- C$_6$H$_8$I$_4$Hg$_2$N$_2$ (No. 2): HSE06+D3(BJ) (remark: doubtful) hole effective mass (harmonic mean over directions) 0.996 m₀
- TiTcPtAl (No. 216): mTASK hole effective mass (harmonic mean over directions) 0.162 m₀
- monoclinic benzene (C$_6$H$_6$), at 1.5 GPa: HSE06+D3 (remark: doubtful) hole effective mass (harmonic mean over directions) 2.068 m₀
- ε-TeI$_4$, +0.75% uniaxial strain along [001]: DFT-LDA (remark: doubtful) hole effective mass (harmonic mean over directions) 1.633 m₀
- AlAsSiS (P3m1), +1% biaxial strain in the (0001) plane: PBEsol+D3(BJ) hole effective mass (harmonic mean over directions) 0.326 m₀, 50th-percentile optical transition energy 4.363 eV, energy relative to the unstrained structure 1.798 meV per atom, half-trace of the in-plane stress tensor (compression negative) 1.394 GPa
- W$_4$S$_3$Se$_5$ (No. 6): MS2 hole effective mass (harmonic mean over directions) 0.789 m₀
- HfGeSeTe$_3$ (No. 36): rev-vdW-DF2 hole effective mass (harmonic mean over directions) 0.443 m₀
- TlNiInF6 (P312): DFT (PBEsol) (remark: doubtful: two programs disagree under PBEsol) hole effective mass (harmonic mean over directions) 6.000 m₀
- C12H8AgN5O3 (C2, no. 5), pressurized to 4.5 GPa: DFT-LDA hole effective mass (harmonic mean over directions) 3.155 m₀
- KInBa$_2$Br$_6$ (No. 146): BLYP hole effective mass (harmonic mean over directions) 6.088 m₀
- CaSnCl$_4$ (No. 12): rSCAN (remark: doubtful) hole effective mass (harmonic mean over directions) 1.116 m₀
- Ga2AlPSe3 (Cm), on the lattice of Ga2AlAsSe3: DFT (r2SCAN) (remark: doubtful) hole effective mass (harmonic mean over directions) 0.888 m₀